First-principles data

Crystal; System; Functional; Remark; BE(Cu 2p3/2) relative to the Fermi edge with single-line experimental calibration [eV]; ΔE_B(Cu 2p3/2) relative to the substrate line [eV]
clean Cu(111); "surface Cu atom (bonded to 9 Cu, and to Al of the adsorbate; level with the adsorbate-free surface's top heavy atom; one of 3 alike) beside intact adsorbed AlCl, surface coverage 1.14 nm⁻²"; PBEsol ΔSCF on r²SCAN+rVV10 geometries; its lab check passed, but had no case like this; 933.01; 0.20